Calculated properties

| Formula | Space group | System | Theory | Remark | Result |
|---|---|---|---|---|---|
| GeBiTe3 | #11 | - | r2SCAN+rVV10 | - | volume 31.2 Å³ per atom |
| Sn3Te4 | #12 | at 4.5 GPa | r²SCAN | - | volume 30.3 Å³ per atom |
| IrPtNi2Al4 | #107 | +3% uniaxial strain parallel to [110] | r²SCAN | - | mean transverse strain -1.346 % |
| BaSrTi2Sn4O12 | #107 | +2% biaxial strain in (001), no Poisson relaxation | GGA-PBEsol | - | hole mass (harmonic mean over directions) 0.986 m_e; energy relative to the unstrained cell 10.43 meV/atom; mean in-plane stress, positive in tension 6.494 GPa |
| Mg4Sc6HfZr | I4/mmm | -1% biaxial strain in the (001) plane | r²SCAN | - | strain normal to the (001) plane 1.447 % |
| copper(I) perrhenate (CuReO4) | #110 | - | MVS | - | electron effective mass 5.26 electron masses |
| Y5SiS4 | I4/m | - | GGA-PBEsol | - | theoretical band gap 0.00 eV |
| TaOsAgO6 | #149 | (0001) in-plane biaxial strain of -1% | PET-OMat-S (machine-learned potential) | - | energy relative to the unstrained cell 1.917 meV/atom; mean in-plane stress, positive in tension -2.323 GPa |
| Sn3S4Te2 | #156 | (0001) in-plane biaxial strain of -1% | r2SCAN+D3(BJ) | - | volume 25.7 Å³ per atom |
| Ba4CaTe5 | #166 | +3% biaxial strain in (0001), no Poisson relaxation | GGA-PBEsol | - | theoretical smallest direct gap 1.940 eV |
| Mn3In2Si | #65 | - | GGA-PBEsol | without LO-TO splitting | highest zone-center phonon 389 cm⁻¹ |
| CaAu2 | #191 | - | PET-OMat-S (machine-learned potential) | without LO-TO splitting | highest zone-center phonon 130 cm⁻¹ |